ZnMn3F8 (C222, no. 21) by r2SCAN+U+rVV10 → volumetric mass density 3.75 g/cc, energy relative to competing phases 56 meV per atom
Y2AcAg3O6 (P63/mcm, no. 193) by r2SCAN → volumetric mass density 6.35 g/cc, crystal binding energy relative to isolated atoms 5.52 eV per atom
YNiSn (P-62m, no. 189) by r2SCAN → volumetric mass density 7.43 g/cc, energy relative to competing phases 25 meV per atom, crystal binding energy relative to isolated atoms 4.69 eV per atom, DOS(EF) 0.36 per eV per atom
AgBiCr2O6 (R3, no. 146) by r2SCAN → volumetric mass density 7.79 g/cc, energy relative to competing phases 179 meV per atom, crystal binding energy relative to isolated atoms 4.45 eV per atom, DOS(EF) 0.69 per eV per atom
RbNaCdTe2 (I-4m2, no. 119) by r2SCAN → volumetric mass density 4.49 g/cc, energy relative to competing phases 3 meV per atom, crystal binding energy relative to isolated atoms 2.46 eV per atom
Li8Fe3N6 (Ibam, no. 72) by r2SCAN → volumetric mass density 3.15 g/cc, energy relative to competing phases 30 meV per atom, crystal binding energy relative to isolated atoms 3.76 eV per atom
Cs2GdInO4 (P21, no. 4) by r2SCAN → volumetric mass density 5.48 g/cc, energy relative to competing phases 45 meV per atom, crystal binding energy relative to isolated atoms 4.60 eV per atom
Gd2Ru3Os (P63/mmc, no. 194) by r2SCAN → volumetric mass density 12.47 g/cc, energy relative to competing phases 7 meV per atom, crystal binding energy relative to isolated atoms 6.09 eV per atom, DOS(EF) 0.95 per eV per atom
Pd2ClF3 (P-1) by r2SCAN → volumetric mass density 4.82 g/cc, energy relative to competing phases 71 meV per atom, crystal binding energy relative to isolated atoms 3.18 eV per atom
BaFeSi2O6 (P4/m, no. 83) by r2SCAN+U → volumetric mass density 3.90 g/cc
MnVO4 (P-1, no. 2) by r2SCAN+U → volumetric mass density 4.63 g/cc
TaPtZn (P63/mmc, no. 194) by PBE → volumetric mass density 15.64 g/cc, energy relative to competing phases 18 meV per atom, crystal binding energy relative to isolated atoms 5.39 eV per atom, DOS(EF) 0.42 per eV per atom
Ta7Re3Ni6B2 (Amm2, no. 38) by PBE → volumetric mass density 14.88 g/cc, energy relative to competing phases 29 meV per atom, crystal binding energy relative to isolated atoms 7.20 eV per atom, DOS(EF) 0.39 per eV per atom
KNO3 (P-421m, no. 113) by PBE → volumetric mass density 2.18 g/cc, energy relative to competing phases 26 meV per atom, crystal binding energy relative to isolated atoms 4.09 eV per atom [lab value: KNO3 (Pnma): cohesive energy = 1804.1 kJ/mol (enthalpy of atomisation at 298 K); KNO3 (niter, orthorhombic, Pnma): density = 2.1 g/cm³]
CsCl-type TlBr (Pm-3m, no. 221) by r2SCAN+rVV10 → volumetric mass density 7.68 g/cc, energy relative to competing phases -204 meV per atom, crystal binding energy relative to isolated atoms 2.87 eV per atom [lab value: density = 7.57 g/cm³ (single crystal, 293 K), cohesive energy = 111.5 kcal/mol (CsCl type)]
HfZr2TaTe2 (P4mm, no. 99) by r2SCAN+rVV10 → volumetric mass density 9.21 g/cc, energy relative to competing phases 134 meV per atom, crystal binding energy relative to isolated atoms 5.92 eV per atom, DOS(EF) 0.64 per eV per atom